Simulation summary

ωB97M-V//r2SCAN+rVV10 run on hydroxylated monoclinic ZrO2(-111), with 4.5 bridging OH per nm², reaction O-H* + Hf(NMe2)4 → O-Hf(NMe2)3* + HNMe2 (Hf(NMe2)4 = tetrakis(dimethylamido)hafnium) at a full inhibitor layer of acetylacetone (enol) (bound by Hacac + OH* → C5H7O2* + H2O; 3.0 per nm²), 1.33 nm² cell (remark: not checked against measurements) finished: E(adsorbed products) − E(separated reactants) = 1.74 eV
PBEsol run on scandium trialuminide, type-B ledge (close-packed, with a triangular microfacet as its riser) on the (111)-oriented surface, L12 structure, unreconstructed, one layer high, from the vicinal (332) surface with terraces 13.3 Å wide, lowest-energy edge termination in PBEsol at midway chemical potentials, whose least coordinated atom is Al with 7 neighbours, with 0.33 fewer Sc atoms per period than the crystal and its terraces would have, for the Al atom with 11 neighbours within 3.46 Å finished: z − z_bulk (z along the outward normal of the vicinal surface) = 0.19 Å, mean bond-length relaxation (d − d_bulk)/d_bulk = 0.4 %
B3LYP-D4/C-PCM with 12 explicit outer waters run on [Zn(C2H3O3)(H2O)4]+ in aqueous media, octahedral, singlet, ligand bound by 1 alcohol OH and 1 carboxyl O, protonated at coordinated alcohol O; ligand, in any protonation state: glycolate finished: average Zn–O(carboxyl) bond length = 2.081 Å, mean bond length from Zn to the ligand's alcohol OH = 2.122 Å, average Zn–O distance to the coordinated water molecules = 2.143 Å, total number of HBs donated to the outer solvating waters = 8, count of accepted hydrogen bonds from outer-sphere water = 4
r2SCAN+rVV10 run on Pt(110)/w-Al0.67Sc0.33N(0001)/Pt(110) capacitor in short circuit, MFM stack with abrupt interfaces, single-domain FE of 8 cation layers, lower-fraction cation in ordered zigzag chains, FCC platinum strained to the FE lattice (remark: this method missed its lab check; the electrode is strained by up to 6.5%; includes any change in the interface's bonding) finished: change in electron barrier height on polarisation reversal (pointing away from the electrode minus towards it) = 0.16 eV, switching-induced shift of the electron injection barrier, extrapolated to a thick film (P away from minus toward the electrode) = 0.16 eV, effective screening length λ = 0.007 Å
PBE0-D3(BJ)//ωB97X-D3(BJ) run on gas-phase reaction MoF6 + Si(NH2)(OSiH3)3 → Mo(NHSi(OSiH3)3)F5 + HF, second reactant: a molecular model of an amino group on oxide; surface modeled: silicon oxynitride (remark: not checked against measurements) finished: ΔH‡(298 K) relative to separated reactants on the singlet surface = 61.2 kJ/mol
LC-ωPBE-D3(BJ)/SMD//B3LYP-D4 with no outer waters run on ligand-exchange equilibrium [GeF2(OH)2(H2O)2] + HF ⇌ [GeF3(OH)(H2O)2] + H2O in water (remark: not checked against measurements, and ωB97M-V/SMD's mean absolute error on binding constants is 8.1 log units) finished: common logarithm of the reaction equilibrium constant at 25 °C = 6.5
LAK on r2SCAN geometries run on amorphous In-Ga mixed oxide with a molar In-to-Ga ratio of 1:1, Ga atom (bonded to 4 O; 3.94 Å from the defect) at an O vacancy holding one H (charge -1; as H on metal; the missing O was bonded to 1 In and 2 Ga; nearest metals Ga at 1.9 Å, Ga at 2.1 Å, In at 2.2 Å, In at 3.5 Å and Ga at 3.7 Å) (remark: such values missed their lab check; a learned potential made the glass; metals trap two of the electrons, and in HSE06 such forms are almost never as stable as charge +1) finished: NQCC C_Q for Ga-71 = 9.0 MHz
HSE06 run on monoclinic HfO2 [P21/c], interstitial Ir, net spin 0 μB at charge +3 and 1 μB at charge +2 finished: (+2/+3) triple donor level above the valence band = 1.93 eV, (+2/+3) triple donor level below the conduction band = 3.79 eV
transition-state theory on r2SCAN+rVV10 run on clean Mo(110) surface, reaction Mo(cht)(CO)3 → Mo(cht)(CO)2* + CO* (Mo(cht)(CO)3 = tricarbonyl(cycloheptatriene)molybdenum), supercell area 1.12 nm², p_gas = 10 Pa (remark: this method missed its lab check on sticking probabilities; a higher saddle may lie on the way; the adsorbed molecule has a nearly broken bond) finished: activation energy for reaction out of the adsorbed state from the Arrhenius equation at 250 °C = 0.45 eV, log10 of the prefactor of the reaction from the adsorbed state in s⁻¹ at 250 °C = 12.4, common logarithm of the forward reaction rate coefficient (per second, from the adsorbed state) at 250 °C = 8.1, log10(forward TOF / s⁻¹) at 250 °C, without the back reaction = 4.1
ωB97M-V/SMD//B3LYP-D4 with no outer waters run on aqueous conversion of [Cu(CH4N2O)(H2O)2]⁺ (distorted T-shaped, singlet, ligand bound by 1 carbonyl O) to [Cu(CH4N2O)(H2O)3]⁺ (tetrahedral, singlet, ligand bound by 1 amide N), balanced by liquid water; ligand, in any protonation state: urea (remark: not checked against measurements) finished: ΔG°(25 °C) = 18.5 kJ/mol
rev-vdW-DF2 run on adlayer of Cp on Si-terminated MnP-type RhSi(011) (axes b < a < c), periodic surface cell of 1.58 square nanometres (remark: not checked against measurements; a forced packing, past saturation) finished: average formation energy per adsorbate at a coverage of 5.7 nm⁻², relative to gas-phase CH4 and H2 = 6.01 eV
rev-vdW-DF2//r2SCAN+rVV10 run on pristine (100) surface of TiN, reaction [CH3O]* + Hf(NMe2)4 → NMe2* + [CH3O]Hf(NMe2)3 (Hf(NMe2)4 = tetrakis(dimethylamido)hafnium) at a full inhibitor layer of trimethoxy(propyl)silane (bound by Si(nPr)(OMe)3 → SiC5H13O2* + CH3O*; 1.7 per nm²), less one molecule per cell,, 1.78 nm² periodic slab model (remark: not checked against measurements) finished: ΔE, separated reactants → separated products = -0.05 eV